First-principles data

Calculations on B₆Sb (space group #166) with DFT (LDA) yield a computed energy band gap of 2.18 eV.
Calculations on TaZrC2 (space group R-3m) with DFT-PBE yield a computed energy band gap of 0.00 eV.
With SCAN, we obtain for MoSTe (space group R3m) a computed energy band gap of 0.75 eV.
Calculations on cubic CsSnBr₃ (-0.5% biaxial strain in the (110) plane) with DFT-r2SCAN yield a computed energy band gap of 0.63 eV.
With revPBE, we obtain for ordered Ge₀.₇₅Si₀.₂₅O₂ (space group #10) a computed energy band gap of 1.93 eV.
With vdW-DF-C09, we obtain for hexagonal YAlO₃ (space group #194) (+4.5% biaxial strain in the (11-20) plane) a computed energy band gap of 3.23 eV.
Calculations on YLuO3 (space group P63/mmc) with DFT (LDA) yield a computed energy band gap of 3.03 eV.
With HSE06@PBE, we obtain for Ga₃AlB₂N₆ (space group #8) (at 2.5 GPa) a computed energy band gap of 2.94 eV.
Calculations on NiAs-type AlP (space group P63/mmc) with DFT (LDA) yield a computed energy band gap of 0.00 eV. Experiment gives AlP (zinc blende, F-43m) a band gap of 2.43 eV (298 K).
With PBE+D3, we obtain for GaSb (+1.6% uniaxial strain along [001], other dimensions held) a computed energy band gap of 0.00 eV. When unstrained GaSb (zinc-blende, F-43m) is measured, the band gap is 0.68 eV (direct).
With DFT-PBE, we obtain for anatase TiO2 (space group I41/amd) a computed energy band gap of 2.10 eV. Experimentally, it has a band gap of 3.2 eV (anatase, bulk value).
With r²SCAN+rVV10, we obtain for Mo₂Re₂SSe₇ (space group #156) (at 4 GPa) a computed energy band gap of 0.00 eV.
Calculations on LiBiNb2O6 (space group P4/mmm) with DFT-HSE06 yield a computed energy band gap of 0.00 eV.
With PBE+D3(BJ), we obtain for InP a computed energy band gap of 0.71 eV. In experiments on it, the band gap is 1.35 eV (300 K).
With DFT-PBEsol, we obtain for Be₃La₂Sb₄ (space group #187) a computed energy band gap of 0.00 eV.
Calculations on W₂MoO₉ (space group #65) with DFT-PBE yield a computed energy band gap of 0.27 eV.